Computed values

Task: estimate the HSEsol result for the neutral Pt vacancy in Ba2IrPtGe (space group P4/nmm, no. 129) (30 atoms per supercell).
Answer: density of states within about 0.4 eV of the Fermi energy 0.352 states/eV per atom

Task: estimate the HSE result for a Cu-on-Ni substitution in CaNi2Zn3 (space group P6/mmm, no. 191) (1 of 12 replaced).
Answer: density of states within about 0.4 eV of the Fermi energy 0.365 states/eV per atom

Q: What does r²SCAN give for the neutral Mo vacancy in MoMnGaC (space group P63mc, no. 186) (32 atoms per supercell)?
A: The density of states within about 0.4 eV of the Fermi energy is 0.400 states/eV per atom, the degree of spin polarisation around EF is -28.46 %, the net magnetic moment of the simulation cell (spin only) is 18.16 μB and the maximum local spin moment is 2.689 μB.

Q: What does optB88-vdW give for a Pd-on-Mo substitution (6-fold site) in Mo3B2 (space group P4/mbm, no. 127) (1 of 18 replaced)?
A: The density of states within about 0.4 eV of the Fermi energy is 0.510 states/eV per atom.